Calculated properties

At the r²SCAN level, thallium molybdenum oxide (Tl2MoO6) (Aea2) (remark: no self-trapped carrier was found) shows an electron self-trapping energy of 0.00 eV.